compound & symmetry & theory & result \\
\hline
orthorhombic As$_3$Ca$_3$Ga & Cmce & r2SCAN+rVV10 & electrons per atom (filled shells, Ga 4s) 1.1; band centre from the valence band top (filled shells, Ga 4s) -7.58 eV; electrons per atom (filled shells, Ga 4p) 2.1; electrons per atom (filled shells, As 4s) 1.7; band centre from the valence band top (filled shells, As 4s) -10.05 eV; electrons per atom (filled shells, As 4p) 4.5 \\
rhombohedral C$_8$H$_{18}$F$_6$O$_6$P$_2$S$_2$ & R-3m & r2SCAN+rVV10 & electrons per atom (filled shells, O 2p) 4.9; band centre from the valence band top (filled shells, O 2p) -2.39 eV; electrons per atom (filled shells, S 3p) 1.4; band centre from the valence band top (filled shells, S 3p) -5.66 eV; electrons per atom (filled shells, F 2p) 5.1; band centre from the valence band top (filled shells, F 2p) -5.61 eV \\
C12H20N2O & P21 & r2SCAN+rVV10 & electrons per atom (filled shells, C 2p) 2.9; band centre from the valence band top (filled shells, C 2p) -5.36 eV; electrons per atom (filled shells, H 1s) 0.6; band centre from the valence band top (filled shells, H 1s) -5.82 eV; electrons per atom (filled shells, O 2p) 4.8; band centre from the valence band top (filled shells, O 2p) -4.30 eV \\
rhombohedral Cl$_6$HgNa$_2$Tl & R3 & r2SCAN+rVV10 & electrons per atom (filled shells, Tl 6s) 1.5; band centre from the Fermi level (filled shells, Tl 6s) -4.71 eV; electrons per atom (filled shells, Tl 6p) 1.1; electrons per atom (filled shells, Hg 5d) 10; band centre from the Fermi level (filled shells, Hg 5d) -6.52 eV; electrons per atom (filled shells, Cl 3p) 5.6 \\
Gd3GaN & Pm-3m & r2SCAN & electrons per atom (filled shells, Ga 4p) 2.5; band centre from the Fermi level (filled shells, Ga 4p) -1.53 eV; electrons per atom (filled shells, N 2p) 4.0; band centre from the Fermi level (filled shells, N 2p) -3.83 eV \\
tetragonal BiIn$_2$Pd$_8$ & P4/mmm & r2SCAN & electrons per atom (filled shells, Bi 6s) 1.7; band centre from the Fermi level (filled shells, Bi 6s) -11.54 eV; electrons per atom (filled shells, Bi 6p) 3.1; band centre from the Fermi level (filled shells, Bi 6p) -3.57 eV \\
SrCaNi4Sn2 & P-6m2 & r2SCAN & electrons per atom (filled shells, Ni 3d) 9.0; band centre from the Fermi level (filled shells, Ni 3d) -1.63 eV; electrons per atom (filled shells, Sn 5s) 1.5; band centre from the Fermi level (filled shells, Sn 5s) -8.20 eV; electrons per atom (filled shells, Sn 5p) 3.5; band centre from the Fermi level (filled shells, Sn 5p) -3.12 eV \\
monoclinic C$_{12}$H$_{12}$N$_2$OS & P2$_1$ & r2SCAN+rVV10 & electrons per atom (filled shells, C 2p) 2.7; band centre from the valence band top (filled shells, C 2p) -5.24 eV; electrons per atom (filled shells, H 1s) 0.6; band centre from the valence band top (filled shells, H 1s) -6.32 eV; electrons per atom (filled shells, O 2p) 4.2; band centre from the valence band top (filled shells, O 2p) -5.74 eV \\
trigonal HfNi$_2$ScSn$_2$ & P3m1 & r2SCAN & electrons per atom (filled shells, Sn 5s) 1.4; band centre from the Fermi level (filled shells, Sn 5s) -7.88 eV; electrons per atom (filled shells, Sn 5p) 3.2; band centre from the Fermi level (filled shells, Sn 5p) -2.77 eV \\
hexagonal Au$_2$Zr & P6/mmm & r2SCAN & electrons per atom (filled shells, Zr 4d) 3.2; band centre from the Fermi level (filled shells, Zr 4d) -2.08 eV; electrons per atom (filled shells, Au 5d) 9.6; band centre from the Fermi level (filled shells, Au 5d) -4.78 eV \\
rhombohedral Cs$_4$EuF$_{12}$Mg$_3$ & R-3m & r2SCAN & electrons per atom (filled shells, F 2p) 5.8; band centre from the valence band top (filled shells, F 2p) -7.53 eV \\
tetragonal BaP$_2$Pd$_4$Sn & P4/mmm & r2SCAN & electrons per atom (filled shells, Sn 5p) 2.5; band centre from the Fermi level (filled shells, Sn 5p) -3.76 eV; electrons per atom (filled shells, P 3p) 3.9; band centre from the Fermi level (filled shells, P 3p) -3.58 eV \\
hexagonal La$_6$Sb$_2$Zn & P-62m & r2SCAN+rVV10 & electrons per atom (filled shells, La 5d) 2.3; band centre from the Fermi level (filled shells, La 5d) -1.48 eV; electrons per atom (filled shells, La 4f) 0.1; band centre from the Fermi level (filled shells, La 4f) -1.18 eV; electrons per atom (filled shells, Zn 3d) 9.9; band centre from the Fermi level (filled shells, Zn 3d) -6.95 eV \\
tetragonal AcAgF$_4$ & P4/mmm & r2SCAN & electrons per atom (filled shells, Ag 4d) 10; band centre from the valence band top (filled shells, Ag 4d) -0.45 eV; electrons per atom (filled shells, Ac 6d) 0.8; band centre from the valence band top (filled shells, Ac 6d) -4.12 eV; electrons per atom (filled shells, Ac 5f) 0.4; band centre from the valence band top (filled shells, Ac 5f) -3.54 eV \\
monoclinic BiO$_4$Pb$_2$Rb & C2 & r2SCAN & electrons per atom (filled shells, Bi 6s) 1.6; band centre from the valence band top (filled shells, Bi 6s) -8.60 eV; electrons per atom (filled shells, Bi 6p) 1.6; band centre from the valence band top (filled shells, Bi 6p) -3.15 eV; electrons per atom (filled shells, O 2p) 5.0; band centre from the valence band top (filled shells, O 2p) -2.02 eV \\
tetragonal InPd$_4$Y$_5$ & P4/mmm & r2SCAN & electrons per atom (filled shells, In 5p) 2.3; band centre from the Fermi level (filled shells, In 5p) -2.06 eV \\
U2Pd2Sn & P4/mbm & r2SCAN & electrons per atom (filled shells, Sn 5s) 1.3; band centre from the Fermi level (filled shells, Sn 5s) -7.40 eV; electrons per atom (filled shells, Sn 5p) 2.6; band centre from the Fermi level (filled shells, Sn 5p) -2.51 eV \\
orthorhombic Fe$_2$O$_5$Sr$_2$ & Pbam & r2SCAN+U & electrons per atom (filled shells, Fe 3d) 5.7; band centre from the valence band top (filled shells, Fe 3d) -5.11 eV; electrons per atom (filled shells, O 2p) 5.2; band centre from the valence band top (filled shells, O 2p) -2.18 eV \\
La2Mg3Ag2 & C2/m & r2SCAN & electrons per atom (filled shells, La 5d) 2.7; band centre from the Fermi level (filled shells, La 5d) -1.47 eV; electrons per atom (filled shells, La 4f) 0.1; band centre from the Fermi level (filled shells, La 4f) -1.27 eV; electrons per atom (filled shells, Ag 4d) 9.8; band centre from the Fermi level (filled shells, Ag 4d) -5.31 eV \\
BaAuZn & P63/mmc & r2SCAN & electrons per atom (filled shells, Ba 5p) 6.0; band centre from the Fermi level (filled shells, Ba 5p) -14.00 eV; electrons per atom (filled shells, Au 5d) 9.8; band centre from the Fermi level (filled shells, Au 5d) -4.68 eV; electrons per atom (filled shells, Zn 3d) 10; band centre from the Fermi level (filled shells, Zn 3d) -7.57 eV \\
Zr6NiTe2 & P-62m & r2SCAN & electrons per atom (filled shells, Te 5p) 4.2; band centre from the Fermi level (filled shells, Te 5p) -5.16 eV \\
triclinic AuBr$_6$CuNa$_2$ & P1 & r2SCAN+rVV10 & electrons per atom (filled shells, Cu 3d) 9.6; band centre from the valence band top (filled shells, Cu 3d) -1.59 eV; electrons per atom (filled shells, Au 5d) 9.3; band centre from the valence band top (filled shells, Au 5d) -4.22 eV; electrons per atom (filled shells, Br 4p) 5.5; band centre from the valence band top (filled shells, Br 4p) -2.66 eV \\
tetragonal F$_4$MnSr & I4$_1$/a & r2SCAN+U & electrons per atom (filled shells, Mn 3d) 5.1; band centre from the valence band top (filled shells, Mn 3d) -1.27 eV; electrons per atom (filled shells, F 2p) 5.8; band centre from the valence band top (filled shells, F 2p) -3.36 eV \\
cubic H$_8$Li$_6$Mg & Fm-3m & r2SCAN & electrons per atom (filled shells, H 1s) 1.6; band centre from the valence band top (filled shells, H 1s) -1.75 eV \\